Within TPSS, hexagonal palladium oxide (space group P63mc) (remark: doubtful: it includes the strain energy of another functional's geometry) is found to have an energy relative to the P42/mmc structure of 483.1 meV/atom.
CuS (space group Fm-3m) was studied in SCAN (remark: doubtful: it includes the strain energy of another functional's geometry), where its energy relative to the P42/mmc structure equals 42.92 meV/atom.